Q: What does r²SCAN with the RPA's correction give for TiAl3-type Pd3Tl (space group I4/mmm)?
A: The mean energy of a set of vacancies with the RPA's correction is 1.31 eV.

Task: estimate the r2SCAN meta-GGA result for the titanium niobium carbide TiNb4C4 (space group C2/m).
Answer: bulk modulus 245 GPa

Q: What does RPBE give for the (103) surface of La-Ni-Ga compound LaNi2Ga5 (space group Immm) (remark: on (103), next to La and Ni)?
A: The energy of H2's fragments side by side in RPBE is 0.00 eV.

Q: What does HSE06 hybrid DFT give for Ge2O6Si (space group P4_2/mnm)?
A: The volume is 9 Å³ per atom.

Q: What does r²SCAN+rVV10 give for YPtCu (space group Cmcm)?
A: The net moment is 0.0 μB per atom.

Q: What does r2SCAN meta-GGA give for the strontium scandium oxide Sr2Sc2O5 (space group Pbam)?
A: The net moment is 0.0 μB per atom.

Task: estimate the r2SCAN meta-GGA result for LaSm3 (space group P63/mmc) (remark: 4f moments left out).
Answer: largest atomic moment 0.22 μB, magnetisation 0.00 T, size of the spin polarisation at Fermi level 0.00 % and lead of parallel spins over the best other order -10 meV per magnetic atom

Q: What does HSE06, as a correction to r²SCAN give for O6Pb2PrSb (01-12) (space group R-3) (remark: 4f levels left out)?
A: The electron affinity by HSE06 is 1.83 eV and the ionisation energy by HSE06 at the most stable face is 5.81 eV.

Q: What does r2SCAN meta-GGA give for GeO4Si (010) (space group Cmmm)?
A: The surface energy is 1.4 J/m².

Task: estimate the r²SCAN+U result for Ti in an interstitial position in MnNa2O8SrV2 (space group P2_1/c) (remark: with one V atom pushed out of its site).
Answer: volume that one added Ti atom takes up 19.7 Å³

Measurements on O5V3 (P2/c) find a density of 4.73 g/cm³.
Q: What does r²SCAN+U+rVV10 give for low-temperature O5V3?
A: The density is 4.73 g/cm³ and the energy above competing phases is -10 meV/atom.

Q: What does r2SCAN meta-GGA give for the (010) surface of fersmite (CaNb2O6)?
A: The ionization potential is 7.6 eV.

Q: What does r2SCAN meta-GGA give for the (12-32) surface of Mo-Cr compound MoCr7 (space group R-3m)?
A: The surface energy is 2.9 J/m².

When CdAs2 (I4122) is measured, the band gap is 1.0 eV (tetragonal).
Q: What does GW (G₀W₀@r²SCAN) give for CdAs2 (space group I4122) (start: r²SCAN)?
A: The calculated band gap is 0.9 eV.

Q: What does r2SCAN meta-GGA give for the (101) surface of Ag16Zn8TiSi7Se32 (space group I-4)?
A: The surface energy is 0.3 J/m².

Task: estimate the r2SCAN meta-GGA result for the strontium rhodium silicide SrRhSi (space group P4/nmm).
Answer: volume 25 Å³ per atom